DFT results

At the r2SCAN meta-GGA level, MoPd$_{6}$Pt$_{2}$ [C2/m] shows an unscreened plasma frequency of 3.66 eV, a v$_{F}$,rms of 3.16 ×10⁵ m/s, an electrical resistivity times electron MFP of 13.0 ×10⁻¹⁶ Ω m², a minimum plasma frequency of 3.20 eV, a highest plasma frequency ω$_{p}$ in any direction of 4.02 eV and a resistivity–mean free path product along the best axis of 11.2 ×10⁻¹⁶ Ω m².
At the r2SCAN meta-GGA level, Ti$_{3}$Ni$_{2}$IrAl$_{3}$ [P$\bar{6}$2m] shows an unscreened plasma frequency of 2.21 eV, a v$_{F}$,rms of 2.70 ×10⁵ m/s, an electrical resistivity times electron MFP of 28.3 ×10⁻¹⁶ Ω m², a minimum plasma frequency of 1.28 eV, a highest plasma frequency ω$_{p}$ in any direction of 3.38 eV and a resistivity–mean free path product along the best axis of 12.4 ×10⁻¹⁶ Ω m².
At the r2SCAN+rVV10 level, CaHf$_{8}$S$_{16}$ [P$\bar{3}$m1] shows an unscreened plasma frequency of 2.31 eV, a v$_{F}$,rms of 3.68 ×10⁵ m/s, an electrical resistivity times electron MFP of 35.1 ×10⁻¹⁶ Ω m², a minimum plasma frequency of 0.15 eV, a highest plasma frequency ω$_{p}$ in any direction of 2.83 eV and a resistivity–mean free path product along the best axis of 23.4 ×10⁻¹⁶ Ω m².
According to r2SCAN meta-GGA, Ag$_{5}$ZnAl [Cmcm] has an unscreened plasma frequency of 6.24 eV, a v$_{F}$,rms of 9.37 ×10⁵ m/s, an electrical resistivity times electron MFP of 12.5 ×10⁻¹⁶ Ω m², a minimum plasma frequency of 5.81 eV, a highest plasma frequency ω$_{p}$ in any direction of 6.75 eV and a resistivity–mean free path product along the best axis of 10.8 ×10⁻¹⁶ Ω m².